Simulation summary

| crystal | system | theory | remark | BE(C 1s) relative to E_vac of the surface prior to adsorption (single-line experimental calibration) [eV] |
|---|---|---|---|---|
| OH-terminated m-HfO2(-111) (terminal OH: 2.3 nm⁻², bridging OH: 2.3 nm⁻²) | C atom (bonded to O and Co; one of 6 alike) of intact adsorbed dicobalt hexacarbonyl tert-butylacetylene, adsorbate coverage of 0.76 per nm² | r2SCAN ΔSCF on r2SCAN+rVV10 geometries | its lab check passed, but had no case like this; less sure, as electrons probably drifted into a level that the hole pulls down | 293.19 |
| α-cristobalite SiO2(101) with 4.9 single silanols per nm² | C atom (in C12H29O4Zr; bonded to 3 H and C; one of 8 alike) of reacted Zr(OiPr)4 (turned into C12H29O4Zr (with H from the slab, on O)), coverage 0.61 per nm² | PBEsol ΔSCF on r2SCAN+rVV10 geometries | its lab check passed, but had no case like this; other products may be lower | 289.80 |
| hydroxylated m-ZrO2(-111) at a bridging OH coverage of 4.5 nm⁻² | C atom (bonded to 2 C and F, and to Zr of the surface) of intact adsorbed hexafluorobutadiene, adsorbate coverage of 0.75 per nm² | PBEsol ΔSCF on r2SCAN+rVV10 geometries | its lab check passed, but had no case like this | 290.57 |